Calculated properties

Compound	Case	Functional	Remark	Result
H_i in a-In-Ga-Zn-O (In:Ga:Zn = 3:2:1)	model 1 (174 atoms/cell)	HSE06 (relaxed in HSE06)	a learned potential made the glass; the activation energy is too high, to judge by measurements	minimax barrier for long-range diffusion starting at the lowest-energy site, charge state +1 1.25 eV
electron-attachment-induced fragmentation of vapor-phase WSCl₄ into WSCl₃⁻ and neutral Cl	-	ωB97M-V//ωB97X-D3(BJ)	not checked against measurements	thermodynamic threshold (T = 0 K) 0.13 eV